Substitutional Er on the Si site in 4H-SiC (4H polytype, quasi-cubic (k) Si site, charge -1) was studied in HSE06 (remark: from a small supercell, whose images affect the defect strongly), where its minimum principal value of the onsite force-constant tensor Φii of the erbium atom equals 20.9 eV/Å², its on-site IFC of Er (intermediate axis) equals 24.4 eV/Å² and its largest eigenvalue of the on-site force-constant matrix of Er equals 24.4 eV/Å².